clean (111) surface of iridium, Cl atom (bonded to 2 Ir of the surface) of the adsorbed product of the step MoCl4* → MoCl3* + Cl* (earlier: MoCl5 dissociates at its bond to Cl), coverage 0.98 per nm² | PBEsol ΔSCF on r2SCAN+rVV10 geometries (remark: not checked against measurements; the product may have lower forms) | core-level Cl 2p3/2 binding-energy shift (relative to Cl bonded to H in gaseous HCl, after adding the adsorbate-free surface's work function): -3.51 eV
clean (110) surface of tantalum, Cl atom (in ClSi; bonded to Si) of reacted SiHCl3 (split into ClSi (on Ta), H (on Ta) and 2 × Cl (on Ta)), coverage 0.81 per nm² | RPBE ΔSCF on r2SCAN+rVV10 geometries (remark: not checked against measurements; other products may be lower) | core-level Cl 2p3/2 binding-energy shift (relative to Cl bonded to Si in gaseous SiHCl3, after adding the adsorbate-free surface's work function): -3.03 eV
HfO₂ (amorphous, bare surface), Cl atom (bonded to Hf of the surface) of reacted SiMe3Cl (split into C3H9Si (on O) and Cl (on Hf)), coverage 0.84 per nm² | PBEsol ΔSCF on r2SCAN+rVV10 geometries (remark: not checked against measurements; one small patch, and a learned potential made the glass; other products may be lower) | core-level Cl 2p3/2 binding-energy shift (relative to Cl bonded to Si in gaseous SiMe3Cl): -1.70 eV
bare (110) face of In₀.₅Ga₀.₅As, Cl atom (in ClH2Si; bonded to Si) of reacted SiH2Cl2 (split into ClH2Si (on As) and Cl (on Ga)), coverage 0.69 per nm² | r2SCAN ΔSCF on r2SCAN+rVV10 geometries (remark: not checked against measurements; the alloy is an ordered stand-in; other products may be lower) | core-level Cl 2p3/2 binding-energy shift (relative to Cl bonded to Si in gaseous SiH2Cl2): -1.58 eV | initial-state part of the Cl 2p3/2 shift (relative to Cl bonded to Si in gaseous SiH2Cl2): 0.60 eV | final-state (screening) part of the Cl 2p3/2 shift (relative to Cl bonded to Si in gaseous SiH2Cl2): -2.18 eV